When KZrO3 in #12 is calculated with MACE-MPA-0 (machine-learned potential), the B0 is 94 GPa.
We ran MACE-MPA-0 (machine-learned potential) on MgHfPt4Zn2 in #123 and found that its minimum optical phonon frequency ω_min at the Γ point (imaginary modes negative) is -37.81 cm^-1.
We ran DFT (r2SCAN) on Hf2ZrTi3N6 in #12 (P = 3 GPa) and found that its unit-cell parameter a is 5.391 Å, its unit-cell parameter b is 9.339 Å, its lattice parameter c is 5.342 Å, its density is 8.862 g cm⁻³, its average nearest-neighbor distance ⟨dNN⟩ is 2.163 Å and its shortest center-to-vertex distance in the N coordination polyhedron is 2.139 Å.
We ran DFT (r2SCAN) on Ba2MgCdPt4In2 in #21 and found that its B0 is 79 GPa.
When K2PBr5 in #107 is calculated with hybrid DFT (HSE06), the theoretical Eg^dir is 3.403 eV.
When LaAu4In in F-43m is calculated with r2SCAN+D3(BJ), the theoretical band gap is 0.00 eV.
We ran DFT (r2SCAN) on Ba2BiTaO6 in C2/m (+1% biaxial strain in the (100) plane) and found that its unit-cell parameter a is 10.47 Å, its unit-cell parameter b is 6.106 Å, its lattice parameter c is 6.171 Å, its density is 7.901 g cm⁻³, its average nearest-neighbor distance ⟨dNN⟩ is 2.176 Å and its shortest center-to-vertex distance in the Bi coordination polyhedron is 2.329 Å.
When RbPtO6I in P312 (+1.6% biaxial strain in the (11-20) plane) is calculated with hybrid DFT (HSE06), the theoretical band gap is 3.79 eV.